Y3Pd4Ge6 (space group P21/m) / DFT (r2SCAN) / Drude plasma frequency 3.55 eV / rms Fermi velocity ⟨v_F²⟩^(1/2) 5.03 ×10⁵ m/s / bulk resistivity × electron mean free path 21.1 ×10⁻¹⁶ Ω m² / ωp,min 2.28 eV / max. plasma freq. 4.75 eV / ρλ product along the best axis 12.3 ×10⁻¹⁶ Ω m²
CeBiOS2 (space group P4/nmm) / r2SCAN+rVV10 / Drude plasma frequency 2.76 eV / rms Fermi velocity ⟨v_F²⟩^(1/2) 2.79 ×10⁵ m/s / bulk resistivity × electron mean free path 35.2 ×10⁻¹⁶ Ω m² / ωp,min 0.26 eV / max. plasma freq. 3.37 eV / ρλ product along the best axis 23.8 ×10⁻¹⁶ Ω m²
Pd3Pt3Ge2 (space group Pmmm) / DFT (r2SCAN) / Drude plasma frequency 2.32 eV / rms Fermi velocity ⟨v_F²⟩^(1/2) 3.20 ×10⁵ m/s / bulk resistivity × electron mean free path 31.5 ×10⁻¹⁶ Ω m² / ωp,min 2.20 eV / max. plasma freq. 2.50 eV / ρλ product along the best axis 25.3 ×10⁻¹⁶ Ω m²
Eu4As2O (space group I4/mmm) / r2SCAN+rVV10 / Drude plasma frequency 0.49 eV / rms Fermi velocity ⟨v_F²⟩^(1/2) 1.83 ×10⁵ m/s / bulk resistivity × electron mean free path 392 ×10⁻¹⁶ Ω m² / ωp,min 0.47 eV / max. plasma freq. 0.50 eV / ρλ product along the best axis 385 ×10⁻¹⁶ Ω m²
Mg4InGa2 (space group R-3m) / DFT (r2SCAN) / Drude plasma frequency 5.21 eV / rms Fermi velocity ⟨v_F²⟩^(1/2) 8.91 ×10⁵ m/s / bulk resistivity × electron mean free path 17.2 ×10⁻¹⁶ Ω m² / ωp,min 5.20 eV / max. plasma freq. 5.25 eV / ρλ product along the best axis 16.9 ×10⁻¹⁶ Ω m²
LaCu4Al6 (space group P-6m2) / DFT (r2SCAN) / Drude plasma frequency 4.34 eV / rms Fermi velocity ⟨v_F²⟩^(1/2) 6.82 ×10⁵ m/s / bulk resistivity × electron mean free path 19.2 ×10⁻¹⁶ Ω m² / ωp,min 3.71 eV / max. plasma freq. 5.38 eV / ρλ product along the best axis 13.3 ×10⁻¹⁶ Ω m²
SrPtSn2 (space group P21/m) / DFT (r2SCAN) / Drude plasma frequency 4.36 eV / rms Fermi velocity ⟨v_F²⟩^(1/2) 6.98 ×10⁵ m/s / bulk resistivity × electron mean free path 18.9 ×10⁻¹⁶ Ω m² / ωp,min 3.36 eV / max. plasma freq. 5.03 eV / ρλ product along the best axis 14.2 ×10⁻¹⁶ Ω m²
ErV2Ga4 (space group I4/mmm) / DFT (r2SCAN) / Drude plasma frequency 2.64 eV / rms Fermi velocity ⟨v_F²⟩^(1/2) 2.91 ×10⁵ m/s / bulk resistivity × electron mean free path 22.8 ×10⁻¹⁶ Ω m² / ωp,min 2.10 eV / max. plasma freq. 2.87 eV / ρλ product along the best axis 18.6 ×10⁻¹⁶ Ω m²
Ag4InP10 (space group R3m) / DFT (r2SCAN) / Drude plasma frequency 2.29 eV / rms Fermi velocity ⟨v_F²⟩^(1/2) 3.44 ×10⁵ m/s / bulk resistivity × electron mean free path 33.6 ×10⁻¹⁶ Ω m² / ωp,min 1.55 eV / max. plasma freq. 2.58 eV / ρλ product along the best axis 26.8 ×10⁻¹⁶ Ω m²
NiRh4Pt3 (space group I4/mmm) / DFT (r2SCAN) / Drude plasma frequency 6.37 eV / rms Fermi velocity ⟨v_F²⟩^(1/2) 4.23 ×10⁵ m/s / bulk resistivity × electron mean free path 5.73 ×10⁻¹⁶ Ω m² / ωp,min 6.08 eV / max. plasma freq. 6.51 eV / ρλ product along the best axis 5.42 ×10⁻¹⁶ Ω m²
Zr5Te4 (space group I4/m) / DFT (r2SCAN) / Drude plasma frequency 2.46 eV / rms Fermi velocity ⟨v_F²⟩^(1/2) 3.00 ×10⁵ m/s / bulk resistivity × electron mean free path 25.7 ×10⁻¹⁶ Ω m² / ωp,min 2.37 eV / max. plasma freq. 2.50 eV / ρλ product along the best axis 25.0 ×10⁻¹⁶ Ω m²
Sr6Ni2RuO12 (space group C2/m) / r2SCAN+U / Drude plasma frequency 1.00 eV / rms Fermi velocity ⟨v_F²⟩^(1/2) 1.37 ×10⁵ m/s / bulk resistivity × electron mean free path 93.1 ×10⁻¹⁶ Ω m² / ωp,min 0.36 eV / max. plasma freq. 1.48 eV / ρλ product along the best axis 49.5 ×10⁻¹⁶ Ω m²
La4Ru2In5 (space group P2/m) / DFT (r2SCAN) / Drude plasma frequency 3.16 eV / rms Fermi velocity ⟨v_F²⟩^(1/2) 3.90 ×10⁵ m/s / bulk resistivity × electron mean free path 21.0 ×10⁻¹⁶ Ω m² / ωp,min 2.64 eV / max. plasma freq. 3.81 eV / ρλ product along the best axis 15.7 ×10⁻¹⁶ Ω m²
Ba3Ru2TaO9 (space group P6_3/mmc) / DFT (r2SCAN) / Drude plasma frequency 0.76 eV / rms Fermi velocity ⟨v_F²⟩^(1/2) 1.14 ×10⁵ m/s / bulk resistivity × electron mean free path 109 ×10⁻¹⁶ Ω m² / ωp,min 0.67 eV / max. plasma freq. 0.80 eV / ρλ product along the best axis 98.5 ×10⁻¹⁶ Ω m²
YScPd4Ga2 (space group P-6m2) / DFT (r2SCAN) / Drude plasma frequency 4.84 eV / rms Fermi velocity ⟨v_F²⟩^(1/2) 5.42 ×10⁵ m/s / bulk resistivity × electron mean free path 12.3 ×10⁻¹⁶ Ω m² / ωp,min 3.56 eV / max. plasma freq. 5.37 eV / ρλ product along the best axis 10.2 ×10⁻¹⁶ Ω m²
La3Ir2Pt2Ge4 (space group Immm) / DFT (r2SCAN) / Drude plasma frequency 2.72 eV / rms Fermi velocity ⟨v_F²⟩^(1/2) 3.23 ×10⁵ m/s / bulk resistivity × electron mean free path 24.6 ×10⁻¹⁶ Ω m² / ωp,min 2.21 eV / max. plasma freq. 3.48 eV / ρλ product along the best axis 15.2 ×10⁻¹⁶ Ω m²
Hf2Ti3Ge4 (space group P21/c) / DFT (r2SCAN) / Drude plasma frequency 2.67 eV / rms Fermi velocity ⟨v_F²⟩^(1/2) 2.75 ×10⁵ m/s / bulk resistivity × electron mean free path 20.0 ×10⁻¹⁶ Ω m² / ωp,min 2.35 eV / max. plasma freq. 2.95 eV / ρλ product along the best axis 16.7 ×10⁻¹⁶ Ω m²
RhPd5Zn6 (space group Cmmm) / DFT (r2SCAN) / Drude plasma frequency 5.75 eV / rms Fermi velocity ⟨v_F²⟩^(1/2) 8.31 ×10⁵ m/s / bulk resistivity × electron mean free path 13.5 ×10⁻¹⁶ Ω m² / ωp,min 5.32 eV / max. plasma freq. 6.32 eV / ρλ product along the best axis 10.7 ×10⁻¹⁶ Ω m²
Cu2Al (space group Cmcm) / DFT (r2SCAN) / Drude plasma frequency 7.77 eV / rms Fermi velocity ⟨v_F²⟩^(1/2) 10.4 ×10⁵ m/s / bulk resistivity × electron mean free path 8.75 ×10⁻¹⁶ Ω m² / ωp,min 7.13 eV / max. plasma freq. 8.27 eV / ρλ product along the best axis 7.98 ×10⁻¹⁶ Ω m²
PdPtAl (space group P6_3/mmc) / DFT (r2SCAN) / Drude plasma frequency 5.52 eV / rms Fermi velocity ⟨v_F²⟩^(1/2) 8.85 ×10⁵ m/s / bulk resistivity × electron mean free path 14.4 ×10⁻¹⁶ Ω m² / ωp,min 3.90 eV / max. plasma freq. 6.17 eV / ρλ product along the best axis 11.6 ×10⁻¹⁶ Ω m²
Y5Mg4Hf (space group P4/mmm) / DFT (r2SCAN) / Drude plasma frequency 2.48 eV / rms Fermi velocity ⟨v_F²⟩^(1/2) 2.86 ×10⁵ m/s / bulk resistivity × electron mean free path 25.3 ×10⁻¹⁶ Ω m² / ωp,min 2.09 eV / max. plasma freq. 2.65 eV / ρλ product along the best axis 22.4 ×10⁻¹⁶ Ω m²
Zr2VAu (space group P4/mmm) / DFT (r2SCAN) / Drude plasma frequency 3.19 eV / rms Fermi velocity ⟨v_F²⟩^(1/2) 3.13 ×10⁵ m/s / bulk resistivity × electron mean free path 16.1 ×10⁻¹⁶ Ω m² / ωp,min 2.99 eV / max. plasma freq. 3.29 eV / ρλ product along the best axis 14.9 ×10⁻¹⁶ Ω m²
Ca4Mg2Zn3 (space group C2/m) / DFT (r2SCAN) / Drude plasma frequency 4.04 eV / rms Fermi velocity ⟨v_F²⟩^(1/2) 5.00 ×10⁵ m/s / bulk resistivity × electron mean free path 17.4 ×10⁻¹⁶ Ω m² / ωp,min 3.51 eV / max. plasma freq. 4.47 eV / ρλ product along the best axis 14.8 ×10⁻¹⁶ Ω m²
RbFeIrAs2 (space group I-4m2) / DFT (r2SCAN) / Drude plasma frequency 1.42 eV / rms Fermi velocity ⟨v_F²⟩^(1/2) 3.81 ×10⁵ m/s / bulk resistivity × electron mean free path 98.3 ×10⁻¹⁶ Ω m² / ωp,min 1.13 eV / max. plasma freq. 1.55 eV / ρλ product along the best axis 86.6 ×10⁻¹⁶ Ω m²